## Ta2O5 (space group No. 59), Ta-site Pt, doped with 12.5% platinum
DD-r²SCANH results
remark: doubtful: a hybrid seldom loses a moment, so this one has probably kept a false state from its start
calculated largest spacing between adjacent energy levels near the Fermi level: 2.248 eV
calculated HOMO-LUMO gap: 0.000 eV
cell spin magnetic moment: 0.111 μ_B
largest single-site spin moment (m_max): 0.037 μ_B
lab value: undoped Ta2O5 (phase not stated): band gap = 4.1 eV (approximate value)

## InGa3AlP5 (space group Imm2), As substituting for P (site 3 of 5), 20% As
DSH results
calculated largest spacing between adjacent energy levels near the Fermi level: 2.042 eV
calculated HOMO-LUMO gap: 2.042 eV

## Sc6Sn2Si (space group No. 189)
PET-OMAD-S (machine-learned potential) results
polycrystalline shear modulus in the Voigt-Reuss-Hill approximation: 36.72 GPa
isotropic Young's modulus in the Voigt–Reuss–Hill (VRH) scheme: 94.37 GPa
stiffness matrix element C11: 125.5 GPa
stiffness matrix element C12: 47.76 GPa
stiffness matrix element C13: 60.36 GPa
stiffness matrix element C33: 80.81 GPa

## LaPd2O4 (space group No. 88), neutral O interstitial, 28-atom supercell, referenced to the pure elements
DFT-PBEsol results
formation energy E_f: 1.55 eV

## Fe3ZnC (space group Pm-3m), Au substituting for Zn, 1 in 8
MS1 results
remark: doubtful
cell spin magnetic moment: 51.65 μ_B

## hexagonal MnCoGe (space group P63/mmc), Pb substituting for Mn, 1 in 12
DFT-r2SCAN results
density of states within about 0.4 eV of the Fermi energy: 0.512 states/eV per atom
spin polarization ratio near the Fermi energy: -18.06 %
cell spin magnetic moment: 48.13 μ_B
largest single-site spin moment (m_max): 3.887 μ_B

## HfZr2Zn3(110) surface (space group No. 123), film thickness 9.3 Å
DFT-r2SCAN results
average nearest-neighbour interatomic distance: 2.846 Å
film thickness t from the outermost nuclear positions: 7.076 Å
separation of the closest pair of atoms: 2.809 Å

## Ta3W (space group No. 123), neutral missing Ta atom (next to 8 Ta), 32-atom simulation cell, W-rich chemical potentials
r²SCAN+SOC results
remark: doubtful: it includes the strain energy of another functional's geometry
formation energy E_f: 2.77 eV